Compound  Space group  Method  Result
SmPd2Ga  Pnma  r²SCAN  mean Bader basin volume (Sm) 18.3 Å³; mean Bader basin volume (Pd) 20.9 Å³; mean Bader basin volume (Ga) 14.7 Å³
Sb2AsS2  C2/m  r²SCAN+rVV10  mean Bader basin volume (Sb) 23.5 Å³; mean Bader basin volume (As) 25.0 Å³; mean Bader basin volume (S) 25.4 Å³
Ca₄Pt₂Au  R-3m  r²SCAN  mean Bader basin volume (Ca) 14.7 Å³; mean Bader basin volume (Pt) 41.6 Å³; mean Bader basin volume (Au) 29.8 Å³
Rb4PbO3  Pbca  r²SCAN  mean Bader basin volume (Rb) 27.2 Å³; mean Bader basin volume (Pb) 33.5 Å³; mean Bader basin volume (O) 19.3 Å³
La₂Au₃Al₆  P-62m  r²SCAN  mean Bader basin volume (La) 22.3 Å³; mean Bader basin volume (Au) 35.5 Å³; mean Bader basin volume (Al) 13.5 Å³
Zr₂Rh₅AlB₂  P4/mbm  r²SCAN  mean Bader basin volume (Zr) 12.4 Å³; mean Bader basin volume (Rh) 17.5 Å³; mean Bader basin volume (Al) 6.7 Å³; mean Bader basin volume (B) 7.7 Å³
TaTe4  P4/mcc  r²SCAN+rVV10  mean Bader basin volume (Ta) 15.0 Å³; mean Bader basin volume (Te) 33.0 Å³
Ba₂SnTe₅  Pnma  r²SCAN+rVV10  mean Bader basin volume (Ba) 28.4 Å³; mean Bader basin volume (Sn) 25.1 Å³; mean Bader basin volume (Te) 42.2 Å³
C34H20CaO8  P-1  r²SCAN+rVV10  mean Bader basin volume (Ca) 11.9 Å³; mean Bader basin volume (H) 6.1 Å³; mean Bader basin volume (C) 10.2 Å³; mean Bader basin volume (O) 17.4 Å³
TiV₄Al₅  P4/mmm  r²SCAN  mean Bader basin volume (Ti) 12.6 Å³; mean Bader basin volume (V) 13.7 Å³; mean Bader basin volume (Al) 16.0 Å³
Hf₃NiAl₃Si₂  P-62m  r²SCAN  mean Bader basin volume (Hf) 14.6 Å³; mean Bader basin volume (Ni) 23.8 Å³; mean Bader basin volume (Al) 8.7 Å³; mean Bader basin volume (Si) 24.9 Å³
Sc3Ta3Ru10B4  Amm2  r²SCAN  mean Bader basin volume (Sc) 9.9 Å³; mean Bader basin volume (Ta) 12.9 Å³; mean Bader basin volume (Ru) 17.0 Å³; mean Bader basin volume (B) 7.9 Å³